Computed values

Within PBEsol, chalcopyrite BCuSe₂ (uniaxially strained by -3% along [001]) is found to have an energy relative to the unstrained cell of 3.946 meV/atom and a uniaxial stress, positive in tension of -2.430 GPa.
Within WC, BaCl₄Sr (space group P4/mmm) is found to have a calculated band gap of 5.11 eV.
Within r²SCAN, CdI₄Na₂ (space group I4̄2m) is found to have a hole mass (harmonic mean over directions) of 1.292 m_e.
Within B1WC, HfTi2S6 (space group P-31m) (-0.5% biaxial strain in the (0001) plane) is found to have a calculated band gap of 1.07 eV.
Within HSE06, L10 PdCu (space group P4/mmm) (remark: doubtful: it includes the strain energy of another functional's geometry) is found to have an energy relative to the CsCl type structure of 3.07 meV/atom.
Within r²SCAN, C₃Si₅ (space group Amm2) (at 12 GPa) is found to have a volume of 11.4 Å³/atom.
Within LDA, In5N2PAs2 (space group R3m) is found to have a density of states within about 0.2 eV of the Fermi level of 0.088 states/eV per atom.
GeHfN₄Sn₂ (space group Cm) was studied in OFR2, where its volume equals 15.2 Å³/atom.
Within PBEsol, Cu2SiS3 (space group Imm2) is found to have a lowest optical phonon at the zone centre (negative if imaginary) of 68.95 cm⁻¹.
AlY₂Zn (space group P4/mmm) was studied in rSCAN, where its density of states within about 0.2 eV of the Fermi level equals 0.542 states/eV per atom and its mean Fermi velocity equals 3.858 10⁵ m/s.
CGe2Si5 (space group Pmm2) was studied in HSE06, where its volume equals 17.8 Å³/atom.
AgCdScY (space group P4mm) was studied in PET-MAD-S 1.6 (machine-learned potential) (remark: without LO-TO splitting), where its top optical phonon equals 180 cm-1.
Within PBEsol, CdMgPd₃Si (space group R3m) (uniaxially strained by -1.6% along [11̄00]) is found to have a lowest optical phonon at the zone centre (negative if imaginary) of -42.08 cm⁻¹.
PbSe₂Te₂Zn₃ (space group Amm2) was studied in HSE06, where its calculated band gap equals 1.56 eV.
Within SevenNet-l3i5 (machine-learned potential), Sn4Se2STe (space group Cmmm) is found to have a shear modulus (Hill average) of 22.11 GPa, a Young's modulus (Hill average) of 57.47 GPa, a Poisson's ratio (Hill average) of 0.300, a longitudinal speed of sound in a polycrystal of 3.631 km/s, a transverse speed of sound in a polycrystal of 1.942 km/s and an elastic Debye temperature of 212.5 K.
InBiO4 (space group P2/c) (-1.5% biaxial strain in the (001) plane) was studied in r²SCAN, where its longest distance from Bi to its first shell of neighbours equals 2.156 Å and its strain normal to the (001) plane equals 1.347 %.
Within PBEsol, RhTe₂Ti₆ (space group P6̄2m) is found to have an energy of formation of -0.54 eV/atom.
CGe₃Mo₂Sn₂ (space group Pmm2) was studied in PBEsol, where its density equals 6.831 g/cm³, its mean distance to the nearest neighbour equals 2.359 Å, its lattice constant a equals 3.066 Å, its lattice constant b equals 3.498 Å, its lattice constant c equals 14.94 Å and its mean distance from the Mo site to its first shell of neighbours equals 2.319 Å.
As₂BiY₃ (space group P3̄m1) was studied in r²SCAN, where its energy of formation equals -1.58 eV/atom.
half-Heusler MgPtSn was studied in GW (G0W0@PBE), where its density of states within about 0.2 eV of the Fermi level equals 0.424 states/eV per atom and its mean Fermi velocity equals 9.766 10⁵ m/s.
Within PBEsol, AlMo₂Rh (space group Pmmm) is found to have an energy of formation of -0.24 eV/atom.
LiPSn (space group P3m1) was studied in rev-vdW-DF2, where its energy of formation equals -0.33 eV/atom.
Within optB88-vdW, BiIn₂Ni₃ (space group P6̄m2) is found to have a volume of 18.6 Å³/atom.
Within HSE06, AuNiY (space group Imma) is found to have a volume of 18.1 Å³/atom.
Within PBEsol, AsGa₆Sb₅ (space group Pmm2) is found to have an energy of formation of -0.14 eV/atom.
In the lab, unstrained Nb2O5 (amorphous) shows a band gap of 3.4 eV. R-niobium pentoxide (uniaxially strained by +2% along [010]) was studied in evGW@r²SCAN, where its calculated band gap equals 4.34 eV.
Within HSE06, AuNiSr₄ (space group P4/mmm) (remark: without LO-TO splitting) is found to have a top optical phonon of 130 cm-1.
BrH₄ILiNaO₂ (space group Pm) (at 8 GPa) was studied in r²SCAN+D3(BJ), where its lowest optical phonon at the zone centre (negative if imaginary) equals 91.42 cm⁻¹, its mean electronic relative permittivity equals 3.147 and its long-wavelength refractive index (mean over directions) equals 1.774.
InNi₂Sn (space group P4/mmm) was studied in HSE06, where its lowest optical phonon at the zone centre (negative if imaginary) equals 59.17 cm⁻¹.
Ag₂Cu₃ (space group R3̄m) was studied in HSE06, where its density of states within about 0.2 eV of the Fermi level equals 0.210 states/eV per atom.
Within r²SCAN, Bi₂O₈SbV (space group I4̄) (at 5 GPa) is found to have a change in volume of -3.415 %.
Within r²SCAN, V4Cr2N3 (space group C2) (on the lattice of Nb2V4N3) (remark: doubtful) is found to have a net moment of 0.22 μB/atom.